r2SCAN+rVV10 predicts that a shorted capacitor of polar (Pca21) Hf0.5Zr0.5O2 (001) between Ir(110) electrodes (8 cation planes thick, ordered alloy, fcc Ir strained to fit the film, abrupt single-domain model, polarization counted from cubic fluorite, polarized from bottom to top, with one O vacancy in the outermost layer at the bottom interface, one per 79 Å², neutral cell) (remark: not checked against measurements) has a distance of the closest zirconium atom from the vacancy site in the optimised geometry of 2.27 angstrom, a distance of the closest oxygen atom from the vacancy site in the optimised geometry of 2.44 angstrom, a distance of the closest iridium atom from the vacancy site in the optimised geometry of 2.15 angstrom and a distance of the closest hafnium atom from the vacancy site in the optimised geometry of 2.28 angstrom.
r2SCAN+rVV10 gives an MFM capacitor at V = 0 (film: Pca21 Hf0.5Zr0.5O2 (001), both electrodes: Pt (110)) (8 cation planes thick, ordered alloy, fcc Pt strained to fit the film, abrupt single-domain model, polarization counted from cubic fluorite, polarized from bottom to top, with one O moved from the film's outermost layer into the electrode at the top interface, one per 79 Å², neutral cell) (remark: not checked against measurements; the electrode is strained by up to 5.7%; an electrode reconstructed; the defect is spread over several sites) a distance of the closest zirconium atom from the vacancy site in the optimised geometry of 2.02 angstrom, a distance of the closest platinum atom from the vacancy site in the optimised geometry of 1.52 angstrom, a distance of the closest oxygen atom from the vacancy site in the optimised geometry of 2.03 angstrom, a distance of the closest hafnium atom from the vacancy site in the optimised geometry of 1.86 angstrom and a distance from the moved O to the nearest Pt (after relaxation) of 2.01 Å.